Calculated properties

crystal & symmetry & system & functional & remark & substitution energy [eV] \\
\hline
Cs3Li3As2 & R-3m & Sn substituting for As, 1 in 8 & SevenNet-l3i5 (machine-learned potential) & - & 1.54 \\
Al$_2$Ta$_3$C & P4$_1$32, No. 213 & Be$_\text{Al}$, sublattice concentration 1/8 & r2SCAN+rVV10+SOC & doubtful: it includes the strain energy of another functional's geometry & 0.53 \\
coesite (silicon dioxide) & - & Be$_\text{Si}$ (site 2 of 2), sublattice concentration 1/8 & HSE & - & 6.90 \\
iron trifluoride (FeF$_3$) & I4$_1$/amd, No. 141 & Mn$_\text{Fe}$, sublattice concentration 1/8 & LDA & doubtful: it includes the strain energy of another functional's geometry & -1.08 \\
Sn$_3$TiSr & P6$_3$/mmc, No. 194 & Nb$_\text{Ti}$, sublattice concentration 1/6 & HSE & - & 0.20 \\
Mn2CoAl & F-43m & Cd substituting for Al, 1 in 8 & MACE-MPA-0+D3(BJ) (machine-learned potential) & - & 2.78 \\
palmierite-type strontium orthovanadate & - & Bi$_\text{V}$, sublattice concentration 1/4 & TM & doubtful: it includes the strain energy of another functional's geometry & 7.70 \\
Ga$_2$In$_2$PAs$_3$ & P$\bar{4}$m2, No. 115 & Cd$_\text{Ga}$, sublattice concentration 1/8 & HSE & doubtful: it includes the strain energy of another functional's geometry & 1.40 \\